Fe4TaHf in P-3m1, No. 164 | optB86b-vdW+SOC | density of states within about 0.4 eV of the Fermi level 1.166 states/eV per atom | largest spin moment on one atom 1.723 μB | largest orbital moment on one atom, in size 0.139 μB
MgPb3S4 in Cmmm, No. 65 | PBE0 | computed smallest direct gap 1.389 eV | median energy of the optical transitions 4.614 eV
ordered Al0.8Ga0.2P in I-4, No. 82 | r2SCAN | hole mass (harmonic mean over directions) 0.338 m_e | shear modulus (Hill average) 53.19 GPa | Young's modulus (Hill average) 133.6 GPa | elastic constant C11 151.6 GPa | elastic constant C12 55.64 GPa
hcp iron, +2.4% shear, axes [11-20] and [1-100] | EAM (force field) | energy relative to the unstrained cell 0.538 meV/atom | shear stress 0.602 GPa
Al2Co3Fe in P4/mmm, No. 123, -0.5% uniaxial strain parallel to [001] | PBEsol+SOC | net magnetic moment 0.85 μB per atom
Sr2Ca2SiGe in P-4m2, No. 115, pressurized to 4.5 GPa | LDA | volume 28.7 Å³ per atom
Al2Cd2Se3Te2 in P-3m1, No. 164 | rev-vdW-DF2 (remark: without LO-TO splitting) | highest zone-center phonon frequency 438 cm⁻¹
BAl3P2As2 in Cmm2 | r2SCAN | lattice constant a 7.548 Å | lattice constant b 7.602 Å | lattice constant c 5.359 Å | density 3.279 g/cm³ | mean distance to the nearest neighbour 2.205 Å
WCoY2O6 in R-3, No. 148, lattice parameters set to Y2CoCrO6 values | r2SCAN-L | density of states within about 0.2 eV of the Fermi level 0.170 states/eV per atom | spin polarisation near the Fermi level 99.96 % | largest spin moment on one atom 1.487 μB
Zn2CoFeV8 in I4/mmm, No. 139 | r2SCAN (remark: doubtful; without LO-TO splitting) | highest zone-center phonon frequency 298 cm⁻¹
GaCu2AuS4 in P1, No. 1 | PET-OMAD-S (machine-learned potential) | volume 18.6 Å³ per atom
Ga3Rh4Ge in R3, No. 146, lattice parameters set to Co4Ga3Ge values | r2SCAN | computed band gap 0.00 eV